Co2BiSbO8 (Immm) by r2SCAN → N(E) within ~0.4 eV of E$_F$ 0.260 states/eV per atom
Ir4Pt6Ni2CuAu3 (P1), on the lattice of Co4Pt6Ni2CuAu3 by r2SCAN → N(E) within ~0.4 eV of E$_F$ 1.014 states/eV per atom
La$_8$IrRuZn$_6$ intermetallic (Cmmm), under 3 GPa by OFR2 → N(E) within ~0.4 eV of E$_F$ 0.756 states/eV per atom
Ge5Se5S (Cm) by LDA → N(E) within ~0.4 eV of E$_F$ 0.408 states/eV per atom
Ti$_3$GeN$_2$ (P6$_3$/mmc) by r2SCAN → N(E) within ~0.4 eV of E$_F$ 0.439 states/eV per atom
NbPt$_4$S$_4$Se$_6$ (P3m1) by HSE06+D3(BJ) → N(E) within ~0.4 eV of E$_F$ 0.146 states/eV per atom
TiRuSb$_2$O$_8$ (Amm2), lattice parameters set to TiRuBi$_2$O$_8$ values by r2SCAN → N(E) within ~0.4 eV of E$_F$ 0.382 states/eV per atom
Ir4Rh4Zn4Al3Ge (P-42m) by r2SCAN+SOC → N(E) within ~0.4 eV of E$_F$ 0.223 states/eV per atom
InSb$_2$Al$_2$P$_5$ (C222$_1$) by optPBE-vdW → N(E) within ~0.4 eV of E$_F$ 0.377 states/eV per atom
Ta$_2$W$_2$S$_7$Te (P3m1) by HSE06+D3(BJ) → N(E) within ~0.4 eV of E$_F$ 0.308 states/eV per atom
Sn$_5$Cd$_2$Se$_3$Te$_4$ (Imm2), lattice parameters set to Sn$_5$Zn$_2$Se$_3$Te$_4$ values by PBEsol → N(E) within ~0.4 eV of E$_F$ 0.208 states/eV per atom
Sn$_3$Zn$_3$Se$_4$Te$_2$ (P3m1), lattice parameters set to Hg$_3$Zn$_3$Se$_4$Te$_2$ values by PBEsol → N(E) within ~0.4 eV of E$_F$ 0.366 states/eV per atom